DFT results

SnTiO4(100) in Pbca by r²SCAN => ionization potential 8.1 eV